Simulation summary

crystal & symmetry & case & theory & remark & result \\
\hline
Sc$_{6}$Ga$_{2}$O & Fm$\bar{3}$m, no. 225 & neutral antisite Ga on the Sc sublattice (GaSc), 36-atom cell & HISS & - & D(E) averaged from about 0.4 eV below to about 0.4 eV above E$_{F}$ 0.746 states/eV per atom \\
MgTi$_{4}$O$_{8}$ & I$\bar{4}$m2, no. 119 & - & TM & doubtful: the average over energy may be far from the value at the Fermi level itself, and can even change the other way & D(E) averaged from about 0.4 eV below to about 0.4 eV above E$_{F}$ 0.364 states/eV per atom \\
MnGaGe & P4/nmm, no. 129 & Li substitutional on Ga (LiGa), 1 in 8 & GGA-PBEsol & - & D(E) averaged from about 0.4 eV below to about 0.4 eV above E$_{F}$ 0.488 states/eV per atom; spin polarization P close to the Fermi level -25.44 %; total magnetization of the cell 14.92 μ_B; largest local magnetic moment (spin contribution) 1.941 μ_B \\
SrCaCu2As2 & P-3m1 & neutral Cu vacancy, 24-atom cell & GGA-PBEsol & - & D(E) averaged from about 0.4 eV below to about 0.4 eV above E$_{F}$ 0.156 states/eV per atom \\
ZrNb$_{2}$N$_{3}$ & R32, no. 155 & C substitutional on N (CN), 4.17% C & HSE & - & D(E) averaged from about 0.4 eV below to about 0.4 eV above E$_{F}$ 0.267 states/eV per atom \\
Ta$_{5}$Mo$_{4}$ & P$\bar{3}$m1, no. 164 & Hf substitutional on Ta (HfTa) (site 3 of 3), 1 in 20 & GGA-PBEsol & - & D(E) averaged from about 0.4 eV below to about 0.4 eV above E$_{F}$ 0.814 states/eV per atom \\
Cu3AsS4 & P-43m & Mo substituting for Cu, 1 in 12 & r²SCAN & - & D(E) averaged from about 0.4 eV below to about 0.4 eV above E$_{F}$ 0.340 states/eV per atom \\
TbB$_{6}$ & Pm$\bar{3}$m, no. 221 & - & optPBE-vdW & - & D(E) averaged from about 0.4 eV below to about 0.4 eV above E$_{F}$ 0.749 states/eV per atom; spin polarization P close to the Fermi level -88.90 %; largest local magnetic moment (spin contribution) 5.433 μ_B \\